DFT results

According to HSE06 hybrid DFT, TlDySe2 in R-3m (remark: 4f levels left out) has a theoretical band-gap energy of 1.7 eV.

At the r2SCAN meta-GGA level, SrMgPtGa2 in Imm2 shows a n(Pt 5d) per atom summed over filled states of 9.3, a platinum 5d band centre (filled states only, Fermi level at zero) of -3.31 eV, a n(Ga 4s) per atom summed over filled states of 1.4, a gallium 4s band centre (filled states only, Fermi level at zero) of -6.28 eV, a n(Ga 4p) per atom summed over filled states of 2.6 and a gallium 4p band centre (filled states only, Fermi level at zero) of -2.54 eV.